Calculated properties

F loss from MoF₅* to give MoF₄* and F* on the Si-terminated (110) facet of Mo₃Si already carrying 7.4 Cl adatoms per nm², 1.35 nm² cell
functional: harmonic transition-state theory on r2SCAN+rVV10//rev-vdW-DF2
remark: the same calculation in rev-vdW-DF2 missed its lab check on clean surfaces' barriers; the saddle has no imaginary mode on a rigid slab; the layer rearranges into a higher form than its reference, and a lower one may exist; any barrier to entering the layer is left out; may be too fast, as any rise to the separated fragments isn't counted
decadic logarithm of the reactive sticking coefficient at 300 °C in the absence of blocking by the layer: -0.1

m-HfO₂, Ti_Hf–Lu_Hf complex, charge +2, spin 3/2, about C1 symmetry, nucleus: Hf with 7 O at 2.03 to 2.29 Å, 2.29 Å from the atom with the most spin
functional: HSE06 hybrid DFT
∫(ρ↑ − ρ↓) dV over the atom's Voronoi cell: -0.021 electrons
site-projected net spin of s character (PAW sphere): -0.001 electrons
spin-up minus spin-down p occupation in the atom's PAW sphere: -0.002 electrons
integrated d spin density inside the atomic PAW sphere: -0.021 electrons

Me3Ga on the clean (110) face of GaSb, coverage 0.63 per nm², intact
functional: r2SCAN+rVV10
remark: at best metastable, as a reacted form is lower in r2SCAN+rVV10
adsorption-induced deformation energy of the surface: 0.16 eV
distortion energy of the adsorbate, E_dist,ads: 0.44 eV
interaction term of the adsorption energy, with adsorbate and surface in their deformed geometries: -1.48 eV
nonlocal correlation contribution to the adsorption energy (dispersion): -0.35 eV

first intermediate in the aqueous cleavage of the Mo-N bond of MoO2(OH)-NHMoO2OH (a cluster model of the oxidised surface of a nitride of Mo) by H3PO4, 3 further explicit waters, etchant at 1 mol/L, a path on which the metal first binds the new group; at this point: with the bond whole and a new group other than water on the metal
functional: B3LYP-D4/C-PCM
molybdenum–nitrogen separation along the bond to the leaving group: 2.204 Å